Calculated properties

gallium-doped 4H-SiC (P6_3mc) containing 3.0×10²¹ cm⁻³ of substitutional Ga_C (6.25% of that sublattice), ordered array of neutral impurities on hexagonal (h) sites, 4 nearest-neighbor Si, pure host's r2SCAN lattice, local symmetry 3m, spin-orbit coupling neglected | TASK on r2SCAN geometries (remark: not checked against measurements; another form is close in energy, and other methods may prefer it; the valence band edge is ill-defined) | computed mean energy of the lowest minority-spin impurity band in the gap (above the valence band edge) 0.13 eV | computed bottom of the lowest minority-spin impurity band in the gap (above the valence band edge) -0.66 eV | computed top of the lowest minority-spin impurity band in the gap (above the valence band edge) 0.81 eV | occupancy of the lowest minority-spin impurity band in the band gap 100 % | share on Ga of the lowest minority-spin impurity band in the gap 30 % | projection of the lowest minority-spin in-gap impurity band onto the atoms adjacent to Ga 30 %
3C polytype of SiC (F-43m) with aluminum substituting for 3.7% of the carbon at a dopant density of 1.8×10²¹ cm⁻³, periodic dopants in the neutral charge state, lattice vectors of the r2SCAN-relaxed undoped host, spin-orbit effects omitted | r2SCAN (remark: not checked against measurements; the valence band edge is ill-defined) | computed mean energy of the lowest minority-spin impurity band in the gap (above the valence band edge) 0.84 eV | computed bottom of the lowest minority-spin impurity band in the gap (above the valence band edge) 0.40 eV | computed top of the lowest minority-spin impurity band in the gap (above the valence band edge) 1.85 eV | occupancy of the lowest minority-spin impurity band in the band gap 95 % | share on Al of the lowest minority-spin impurity band in the gap 22 % | projection of the lowest minority-spin in-gap impurity band onto the atoms adjacent to Al 36 %
Al-doped 4H-SiC (P6₃mc, 1.56% of C sites substituted, 7.6×10²⁰ cm⁻³), ordered array of neutral impurities on hexagonal (h) sites, 4 nearest-neighbor Si, pure host's r2SCAN lattice, local symmetry 3m, spin-orbit coupling neglected | TASK on r2SCAN geometries (remark: not checked against measurements; another form is close in energy, and other methods may prefer it) | computed mean energy of the lowest minority-spin impurity band in the gap (above the valence band edge) 1.10 eV | computed bottom of the lowest minority-spin impurity band in the gap (above the valence band edge) 1.06 eV | computed top of the lowest minority-spin impurity band in the gap (above the valence band edge) 1.11 eV | occupancy of the lowest minority-spin impurity band in the band gap 100 % | share on Al of the lowest minority-spin impurity band in the gap 20 % | projection of the lowest minority-spin in-gap impurity band onto the atoms adjacent to Al 31 %
nitrogen-doped 4H-SiC (P6_3mc) containing 1.3×10²¹ cm⁻³ of substitutional N_Si (2.78% of that sublattice), periodically repeated neutral dopants, k site coordinated by 4 C, r2SCAN lattice constants of the pristine host, site symmetry m, no SOC | HSE06 on r2SCAN geometries (remark: not checked against measurements; another form is close in energy, and other methods may prefer it; the valence band edge is ill-defined) | computed mean energy of the lowest minority-spin impurity band in the gap (above the valence band edge) 0.31 eV | computed bottom of the lowest minority-spin impurity band in the gap (above the valence band edge) -0.19 eV | computed top of the lowest minority-spin impurity band in the gap (above the valence band edge) 0.67 eV | occupancy of the lowest minority-spin impurity band in the band gap 100 % | share on N of the lowest minority-spin impurity band in the gap 21 % | projection of the lowest minority-spin in-gap impurity band onto the atoms adjacent to N 26 %
3C-SiC (F-43m) with In on 3.7% of the C sites (1.8×10²¹ cm⁻³), periodic array of neutral dopants, at the undoped r2SCAN lattice, no spin-orbit coupling | TASK on r2SCAN geometries (remark: not checked against measurements) | computed mean energy of the lowest minority-spin impurity band in the gap (above the valence band edge) 1.51 eV | computed bottom of the lowest minority-spin impurity band in the gap (above the valence band edge) 1.06 eV | computed top of the lowest minority-spin impurity band in the gap (above the valence band edge) 2.59 eV | occupancy of the lowest minority-spin impurity band in the band gap 95 % | share on In of the lowest minority-spin impurity band in the gap 34 % | projection of the lowest minority-spin in-gap impurity band onto the atoms adjacent to In 29 %
P63mc phase of GaN incorporating 2.7×10²¹ Si atoms per cm³ in place of 6.25% of its N atoms, periodic dopants in the neutral charge state, lattice vectors of the r2SCAN-relaxed undoped host, spin-orbit effects omitted | r2SCAN (remark: not checked against measurements; the valence band edge is ill-defined) | computed mean energy of the lowest minority-spin impurity band in the gap (above the valence band edge) 0.21 eV | computed bottom of the lowest minority-spin impurity band in the gap (above the valence band edge) -0.40 eV | computed top of the lowest minority-spin impurity band in the gap (above the valence band edge) 0.66 eV | occupancy of the lowest minority-spin impurity band in the band gap 100 % | share on Si of the lowest minority-spin impurity band in the gap 21 % | projection of the lowest minority-spin in-gap impurity band onto the atoms adjacent to Si 34 %
4H-SiC (P63mc) with Sb on 6.25% of the C sites (3.0×10²¹ cm⁻³), periodic array of neutral dopants, site beside 4 Si (hexagonal), at the undoped r2SCAN lattice, site symmetry 3m, no spin-orbit coupling | LAK on r2SCAN geometries (remark: not checked against measurements; another form is close in energy, and other methods may prefer it; the valence band edge is ill-defined) | computed mean energy of the lowest minority-spin impurity band in the gap (above the valence band edge) 0.31 eV | computed bottom of the lowest minority-spin impurity band in the gap (above the valence band edge) -0.15 eV | computed top of the lowest minority-spin impurity band in the gap (above the valence band edge) 1.45 eV | occupancy of the lowest minority-spin impurity band in the band gap 100 % | share on Sb of the lowest minority-spin impurity band in the gap 37 % | projection of the lowest minority-spin in-gap impurity band onto the atoms adjacent to Sb 17 %
4H-SiC (P63mc) with N on 6.25% of the Si sites (3.0×10²¹ cm⁻³), periodic array of neutral dopants, site beside 4 C (quasi-cubic), at the undoped r2SCAN lattice, site symmetry m, no spin-orbit coupling | HSE06 on r2SCAN geometries (remark: not checked against measurements; another form is close in energy, and other methods may prefer it; the valence band edge is ill-defined) | computed mean energy of the lowest minority-spin impurity band in the gap (above the valence band edge) 0.31 eV | computed bottom of the lowest minority-spin impurity band in the gap (above the valence band edge) -0.28 eV | computed top of the lowest minority-spin impurity band in the gap (above the valence band edge) 0.84 eV | occupancy of the lowest minority-spin impurity band in the band gap 100 % | share on N of the lowest minority-spin impurity band in the gap 14 % | projection of the lowest minority-spin in-gap impurity band onto the atoms adjacent to N 39 %
3C polytype of SiC (F-43m) with gallium substituting for 3.12% of the carbon at a dopant density of 1.5×10²¹ cm⁻³, periodic dopants in the neutral charge state, lattice vectors of the r2SCAN-relaxed undoped host, spin-orbit effects omitted | TASK on r2SCAN geometries (remark: not checked against measurements; the valence band edge is ill-defined) | computed mean energy of the lowest minority-spin impurity band in the gap (above the valence band edge) 0.90 eV | computed bottom of the lowest minority-spin impurity band in the gap (above the valence band edge) 0.73 eV | computed top of the lowest minority-spin impurity band in the gap (above the valence band edge) 1.40 eV | occupancy of the lowest minority-spin impurity band in the band gap 96 % | share on Ga of the lowest minority-spin impurity band in the gap 32 % | projection of the lowest minority-spin in-gap impurity band onto the atoms adjacent to Ga 26 %
indium-doped 4H-SiC (P6_3mc) containing 1.3×10²¹ cm⁻³ of substitutional In_C (2.78% of that sublattice), ordered array of neutral impurities on hexagonal (h) sites, 4 nearest-neighbor Si, pure host's r2SCAN lattice, local symmetry 3m, spin-orbit coupling neglected | HSE06 on r2SCAN geometries (remark: not checked against measurements; another form is close in energy, and other methods may prefer it) | computed mean energy of the lowest minority-spin impurity band in the gap (above the valence band edge) 1.37 eV | computed bottom of the lowest minority-spin impurity band in the gap (above the valence band edge) 1.22 eV | computed top of the lowest minority-spin impurity band in the gap (above the valence band edge) 1.39 eV | occupancy of the lowest minority-spin impurity band in the band gap 100 % | share on In of the lowest minority-spin impurity band in the gap 31 % | projection of the lowest minority-spin in-gap impurity band onto the atoms adjacent to In 27 %
Ga-doped 4H-SiC (P6₃mc, 1.56% of C sites substituted, 7.6×10²⁰ cm⁻³), ordered array of neutral impurities on hexagonal (h) sites, 4 nearest-neighbor Si, pure host's r2SCAN lattice, local symmetry 3m, spin-orbit coupling neglected | HSE06 on r2SCAN geometries (remark: not checked against measurements; another form is close in energy, and other methods may prefer it) | computed mean energy of the lowest minority-spin impurity band in the gap (above the valence band edge) 0.90 eV | computed bottom of the lowest minority-spin impurity band in the gap (above the valence band edge) 0.87 eV | computed top of the lowest minority-spin impurity band in the gap (above the valence band edge) 0.92 eV | occupancy of the lowest minority-spin impurity band in the band gap 100 % | share on Ga of the lowest minority-spin impurity band in the gap 30 % | projection of the lowest minority-spin in-gap impurity band onto the atoms adjacent to Ga 26 %
GaN (P63mc) with Ge on 6.25% of the N sites (2.7×10²¹ cm⁻³), periodic array of neutral dopants, at the undoped r2SCAN lattice, no spin-orbit coupling | LAK on r2SCAN geometries (remark: not checked against measurements; the valence band edge is ill-defined) | computed mean energy of the lowest minority-spin impurity band in the gap (above the valence band edge) 0.38 eV | computed bottom of the lowest minority-spin impurity band in the gap (above the valence band edge) -0.18 eV | computed top of the lowest minority-spin impurity band in the gap (above the valence band edge) 0.75 eV | occupancy of the lowest minority-spin impurity band in the band gap 100 % | share on Ge of the lowest minority-spin impurity band in the gap 30 % | projection of the lowest minority-spin in-gap impurity band onto the atoms adjacent to Ge 32 %